Calculations on the etch step (*O)2SiF(OH) + HCl(g) → (*O)2SiClF + H2O(g) (HCl replacing OH) on amorphous SiO2 with 4.1 OH per nm² (at a site where one Si atom starts bonded to F at 1.59, O at 1.59, O at 1.61, O at 1.63 Å, 1.45 nm² cell) with transition-state theory on ωB97M-V//r²SCAN+rVV10 (remark: r2SCAN+rVV10 missed its lab check on barriers; one patch of a glass that a learned potential made; one site of one small amorphous model; the reference surface relaxed to a lower form; the surface is metastable, as it has a lower form) yield a log10 k_ads→TS (s⁻¹) at 25 °C, adsorbed state as reactant of -3.9 and a log10 k_ads→TS (s⁻¹) at 250 °C, adsorbed state as reactant of 2.9.